{"formula": "Ti segregated at the Σ3 (112)[1-10] symmetric tilt grain boundary in fcc Rh", "case": "substituting for Rh 0.5 Å from the boundary plane, one solute atom per 0.71 nm²", "xc": "r²SCAN", "remark": "this method missed its lab check", "segregation energy from a substitutional site in bulk Rh (negative if bound) [eV]": 0.18}